First-principles data

transition-state theory on ωB97M-V//r2SCAN+rVV10 run on a-Al₂O₃ with a surface OH coverage of 7.2 per nm², reaction acetone → acetone* (bound by its C and its O, with one of the surface's OH pulled off it and onto the C in the product's settled form), 1.11 nm² periodic slab, gas held at 10 Pa (remark: r2SCAN+rVV10 missed its lab check on sticking probabilities; a lower path may exist; includes a surface proton's move; one patch of a glass that a learned potential made; the product can fall back, so it assumes a further step that takes 1 s; the slab has a lower form) finished: log10 of the net rate per site in s⁻¹ at 150 °C, for this reaction in the absence of competing ones = -7.1, log10 of the net rate per site in s⁻¹ at 250 °C, for this reaction in the absence of competing ones = -8.7, log10 of the net rate per site in s⁻¹ at 350 °C, for this reaction in the absence of competing ones = -9.7, log10 of the net rate per site in s⁻¹ at 450 °C, for this reaction in the absence of competing ones = -10.5
transition-state theory on optB88-vdW//r2SCAN+rVV10 run on clean (110) surface of tungsten, reaction C4H9S* + NH3 → BuSH + NH2* at a full inhibitor layer of butanethiol (bound by BuSH → C4H9S* + ½ H2; 6.1 per nm²), 1.48 nm² periodic slab, gas held at 10 Pa (remark: r2SCAN+rVV10 missed its lab check on layers' densities and losses; includes a rearrangement of the surface; the loss may only thin the layer) finished: log10 of the net rate per site in s⁻¹ at 150 °C, for this reaction in the absence of competing ones = -13.6, log10 of the net rate per site in s⁻¹ at 250 °C, for this reaction in the absence of competing ones = -10.6, log10 of the net rate per site in s⁻¹ at 350 °C, for this reaction in the absence of competing ones = -8.7, log10 of the net rate per site in s⁻¹ at 450 °C, for this reaction in the absence of competing ones = -7.3
transition-state theory on rev-vdW-DF2//r2SCAN+rVV10 run on amorphous SiO2 with 4.1 OH per nm², reaction O-[C3H9Si]* + Ni(dmap)2 → O-Ni(dmap)* + [C3H9Si]dmap (Ni(dmap)2 = bis(1-dimethylamino-2-propoxo)nickel) at a full inhibitor layer of (dimethylamino)trimethylsilane (bound by SiMe3(NMe2) + H* → SiC3H9* + C2H7N; 2.8 per nm²), 1.45 nm² cell, gas at 10 Pa (remark: not checked against measurements; a higher saddle may lie on the way; crowded by its periodic images; one patch of a glass that a learned potential made; the slab has a lower form; with estimated vibrations) finished: log10 of the net rate per site in s⁻¹ at 150 °C, for this reaction in the absence of competing ones = -34.6, log10 of the net rate per site in s⁻¹ at 250 °C, for this reaction in the absence of competing ones = -29.0, log10 of the net rate per site in s⁻¹ at 350 °C, for this reaction in the absence of competing ones = -25.2
transition-state theory on r2SCAN+rVV10 run on clean (111) surface of copper, reaction Cu(hfac)2 → Cu(hfac)* + hfac* (Cu(hfac)2 = bis(hexafluoroacetylacetonato)copper) at a full inhibitor layer of aniline (bound by aniline → C6H6N* + ½ H2; 5.4 per nm²), 1.48 nm² periodic slab, gas held at 10 Pa (remark: not checked against measurements; a lower path may exist; an inhibitor lifts off the surface, over an unknown barrier; crowded by its periodic images; from a constrained structure, not a true saddle; includes a rearrangement of the surface; the final products' energy is unknown; the inhibitors move aside, over an unknown barrier; with estimated vibrations) finished: log10 of the net rate per site in s⁻¹ at 150 °C, for this reaction in the absence of competing ones = -66.6, log10 of the net rate per site in s⁻¹ at 250 °C, for this reaction in the absence of competing ones = -54.1, log10 of the net rate per site in s⁻¹ at 350 °C, for this reaction in the absence of competing ones = -45.5